Simulation summary

formula  space group  case  method  remark  result
rhombohedral lanthanum aluminate  -  migration of the N interstitial, q=-1  r2SCAN meta-GGA  -  3D migration barrier 1.17 eV
YAuSi  P63/mmc  (10-10) surface, ending in Au (out of AuSi) over Si (out of AuSi) and 2 Y  r2SCAN meta-GGA  -  surface energy σ 1.52 J/m2
TlMo6O17  P-3m1  (10-11) surface, ending in O over O (out of 4 O), Mo, 3 O (out of 4 O), Mo, 2 O and Mo and, on the other side, ending in O over O (out of 4 O), O, Mo, 3 O (out of 4 O), Mo, 2 O and Mo  r2SCAN meta-GGA  -  mean surface energy γ 0.81 J/m2; tensile surface stress averaged over both faces and all in-plane directions 0.4 N/m
β-silicon nitride  -  H–B defect pair (H_i–B_Si)  r2SCAN meta-GGA  -  binding energy Eb for (B_Si–H_i)^{×} formed from B_Si′ + H_i^{•} (energy released on pairing) 1.22 eV; binding energy Eb for (B_Si–H_i)′′ formed from B_Si′ + H_i′ (energy released on pairing) -0.26 eV
beta-GeS2  P21/c  S on Ge's site, site 4e at 0.34 0.5 0.7, in the growth that favours it most  r²SCAN+rVV10 with HSE06 band edges  further charges may be stable  formation energy in the +2 charge state with the Fermi level at the valence band maximum 1.05 eV; formation energy in the +1 charge state with the Fermi level at the valence band maximum 0.96 eV; formation energy in the 0 charge state with the Fermi level at the valence band maximum 2.06 eV; formation energy in the -1 charge state with the Fermi level at the valence band maximum 4.44 eV; formation energy in the -2 charge state with the Fermi level at the valence band maximum 6.74 eV
Li4Ca2MgSi2N6  C2/m, No. 12  missing N atom (VN), 8j site at (0.18, 0.14, 0.25), most favorable growth conditions for the defect  r²SCAN with HSE06 band edges  further charges may be stable  formation energy in the +3 charge state with the Fermi level at the valence band maximum -2.25 eV; formation energy in the +2 charge state with the Fermi level at the valence band maximum -1.80 eV; formation energy in the +1 charge state with the Fermi level at the valence band maximum -0.81 eV; formation energy in the 0 charge state with the Fermi level at the valence band maximum 2.82 eV; formation energy in the -1 charge state with the Fermi level at the valence band maximum 6.68 eV; formation energy in the -2 charge state with the Fermi level at the valence band maximum 10.87 eV
gadolinium ruthenium oxide (Gd4Ru6O19)  I23, No. 197  (110) facet, O (out of GdO3) termination above Ru and, on the other side, O termination above O, GdO2 (out of GdO3) and Ru  r2SCAN meta-GGA  -  mean surface energy γ 1.27 J/m2; tensile surface stress averaged over both faces and all in-plane directions 0.2 N/m
Zn8TeSe7  F-43m  Se on Zn's site, site 16e at 0.13 0.13 0.13  r²SCAN with HSE06 band edges  -  ZPL (e⁻ capture at q = +1) 1.63 eV; lattice reorganization energy λ (e⁻ capture, initial q = +1) 0.47 eV; average phonon energy for electron capture in charge state +1 20 meV; lower-bound estimate of the Huang–Rhys parameter S for electron trapping in charge state +1 23.2; classical CC-diagram barrier to nonradiative electron trapping by a defect of charge +1 0.71 eV; Eem (radiative e⁻ capture, initial charge +1) 1.16 eV
α-alumina  -  Zn–N defect pair (ZnAl–NO)  HSE06 hybrid DFT  -  total magnetic moment in charge state +2 0 μ_B; total magnetic moment in charge state 0 2 μ_B; total magnetic moment in charge state -1 1 μ_B; total magnetic moment in charge state -2 0 μ_B
Heusler LuNi2Sn  Fm-3m  (100) surface, ending in half a plane of Ni over LuSn  r2SCAN meta-GGA  -  average surface stress (fxx + fyy)/2 (positive in tension) 0.7 N/m
cadmium zinc selenide (CdZn4Se5)  I-4m2, No. 119  migration of the Zn interstitial, ion charge: 2, path: the easiest that leads in all three directions  r²SCAN on a learned potential's paths  -  3D migration barrier 0.88 eV
In2SnO5  Cmcm  N on O's site, site 4c at 0 0.75 0.25  HSE06 hybrid DFT  -  (+/0) thermodynamic transition level above the valence band edge 1.07 eV; (+/0) thermodynamic transition level below the conduction band edge 1.85 eV; (0/-) thermodynamic transition level above the valence band edge 1.58 eV; (0/-) thermodynamic transition level below the conduction band edge 1.34 eV
brannerite cadmium metavanadate  -  N at the O position (N_O), Wyckoff position 4i (0.33, 0, 0.87)  r²SCAN with HSE06 band edges  -  free-to-bound emission linewidth at 300 K (electron capture in charge state 0) 0.64 eV
hafnium copper silicide (Hf3Cu4Si2)  P-62m, No. 189  dilute P impurity  r2SCAN meta-GGA  it replaces Si; with a chemical potential of -1.57 eV for the replaced atom  enthalpy of dissolution of the solute from its elemental form -2.29 eV
intermetallic MnFeAl12  Amm2, No. 38  (100) facet, Al termination above MnAl2 and, on the other side, 2 Al termination above Al and FeAl2  r2SCAN meta-GGA  -  mean surface energy γ 1.42 J/m2; tensile surface stress averaged over both faces and all in-plane directions 1.9 N/m
Cd4Te3Se  P-43m  F on Se's site, in the growth that favours it most  r²SCAN+rVV10 with HSE06 band edges  -  formation energy in the +1 charge state with the Fermi level at the valence band maximum 0.40 eV; formation energy in the -1 charge state with the Fermi level at the valence band maximum 2.87 eV
intermetallic Sr2PtCu  R3m, No. 160  -  r²SCAN+rVV10  -  E_form -0.47 eV/atom
RbOsH2Br8  P-1, No. 2  -  r²SCAN+rVV10  -  absolute local spin moment on Os including SOC 1.54 μ_B
wolframite-type nickel molybdate  -  (111) facet, O termination above O and O, from the bulk band edges  r²SCAN+U  -  IP 7.83 eV
barium titanium sulfide (Ba3TiS5)  I4/mcm, No. 140  missing S atom (VS), 4c site (0, 0, 0), most favorable growth conditions for this defect  r²SCAN+rVV10 with HSE06 band edges  further charges may be stable  formation energy in the +2 charge state with the Fermi level at the valence band maximum -2.19 eV; formation energy in the +1 charge state with the Fermi level at the valence band maximum -0.27 eV; formation energy in the 0 charge state with the Fermi level at the valence band maximum 1.89 eV
Sc3Ni4Si4  Immm  (121) surface, ending in Ni over Si  r2SCAN meta-GGA  -  average surface stress (fxx + fyy)/2 (positive in tension) 0.4 N/m
bixbyite indium oxide  -  migration of the Cl interstitial, q=+1  RPA+ on HSE06's orbitals  this method missed its lab check  3D migration barrier 1.52 eV
cubic antiperovskite Ca3SnO  -  (210) facet, Ca2O termination above CaSn and, on the other side, CaSn termination above Ca2O  r2SCAN meta-GGA  -  mean surface energy γ 1.17 J/m2; tensile surface stress averaged over both faces and all in-plane directions 0.3 N/m
intermetallic SrLaPt2  Amm2, No. 38  (011) facet, half a plane of La termination above Pt  r2SCAN meta-GGA  -  E_vac − EF 2.74 eV